Computed values

ZnTe (001)–HfSi2 interface by r2SCAN => interfacial energy 0.40 J/m^2
Au (001) on ZnWO4 (010) (wolframite type) by r²SCAN+rVV10 (remark: this method failed a lab check: a work of adhesion's change between two substrates) => interfacial cleavage energy 0.66 J/m^2, work of adhesion Wad (at most 2γ_metal) 0.66 J/m^2, Young's contact angle 122 °
ScIn3 on Si(001) by r²SCAN with HSE06 band edges (remark: this method failed its lab check) => Schottky barrier Φn 0.14 eV, Schottky barrier Φp 0.98 eV
ZnO (10-10)–LaH2 interface by r²SCAN with HSE06 band edges (remark: this method failed its lab check) => Schottky barrier Φn -0.38 eV, Schottky barrier Φp 2.88 eV
I41/amd BaCu2O2(100) on P-3m1 MgBe2N2(0001) by r²SCAN+rVV10 => work of separation (WoS) 0.99 J/m^2, minimum atom–atom distance between film and substrate 1.66 Å, interface dipole (ID) -0.88 eV
Si0.0625Ge0.9375/Cd0.0625Mg0.9375S on Ge(110) by HSE06+SOC (remark: this method failed a lab check: barrier for electrons) => barrier height for electrons going from Si0.0625Ge0.9375 to Cd0.0625Mg0.9375S 0.450 eV
orthorhombic BiF3 (100) with a rhombohedral Bi2GeTe4 (0001) overlayer by r²SCAN+rVV10 => work of separation (WoS) 0.34 J/m^2, minimum atom–atom distance between film and substrate 3.27 Å, interface dipole (ID) -0.24 eV
cubic LaCd (110) on top of orthorhombic LaCrO3 (100) by r²SCAN+rVV10 with HSE06 band edges (remark: this method failed a lab check: a barrier's change between two metals on one substrate) => Schottky barrier Φn 1.16 eV, Schottky barrier Φp 3.24 eV
AlN (0001)–Hf3Rh5 interface by r²SCAN with HSE06 band edges (remark: this method failed its lab check) => Schottky barrier Φn 2.81 eV, Schottky barrier Φp 2.80 eV
cubic InP (100) with an orthorhombic Sb2S3 (100) overlayer by r²SCAN+rVV10 => interface dipole (ID) -0.30 eV
single-layer HfS2 on an Ag (110) electrode by r²SCAN+rVV10 => unrelaxed work of adhesion 0.826 J/m^2, out-of-plane spacing between the 2D layer and the electrode 2.342 Å, work function Φ of the contact 4.115 eV, vacuum level change (sheet-covered minus bare surface) 0.919 eV
cubic Sc2O3 (100) with a HfO2 (001) (Pbca) overlayer by r²SCAN+rVV10 => work of separation (WoS) 2.10 J/m^2, minimum atom–atom distance between film and substrate 2.03 Å, interface dipole (ID) 0.56 eV